Calculated properties

When a surface Rh atom (bonded to 9 Rh, and to O and C of the adsorbate; level with the adsorbate-free surface's top heavy atom) beside the adsorbed product of the step CoCp(CO)2 → Co(C5H5)(CO)* + CO* on adsorbate-free Rh(111) (adsorbate coverage of 1.01 per nm²) is calculated with r2SCAN ΔSCF on r2SCAN+rVV10 geometries (remark: its lab check passed, but had no case like this; the product may have lower forms), the BE(Rh 3d5/2) relative to the Fermi edge with single-line experimental calibration is 307.04 eV, the EB(Rh 3d5/2) − EB(substrate Rh 3d5/2) is -0.18 eV, the Rh 3d5/2 XPS shift due to initial-state effects, measured from the substrate's own peak is -0.24 eV and the core-hole screening contribution to the Rh 3d5/2 BE shift relative to the substrate signal is 0.06 eV.